We ran DFT (LDA) on Pb2Sn2HgTe5 (Cm) (remark: doubtful: it includes the strain energy of another functional's geometry) and found that its formation energy from the elements is -0.23 eV/atom.

We ran DFT-PBEsol on NbIrTiAl (F-43m) (with the lattice vectors of NbIrCuAl) and found that its net magnetic moment μ is 0.47 μ_B/atom.

When vacancy-ordered double perovskite K2RuBr6 is calculated with DFT-PBEsol, the compression modulus is 16 GPa.

When ordered K0.5Li2.5Bi (P3m1) is calculated with DFT-PBEsol, the cell volume per atom is 25.5 Å3/atom.

When Pt3Ni3Ge2Si (P-62m) is calculated with DFT (LDA) (remark: doubtful: it includes the strain energy of another functional's geometry), the formation energy from the elements is -0.50 eV/atom.

When Ag2SnCdCl6 (R3) is calculated with GW (G0W0@r2SCAN), the calculated bandgap is 4.28 eV.

We ran DFT-HSE06 on Nb5W3 (R32) and found that its calculated bandgap is 0.00 eV.

When SrMg3Ge2 (Pn-3m) is calculated with B3LYP, the calculated bandgap is 0.89 eV.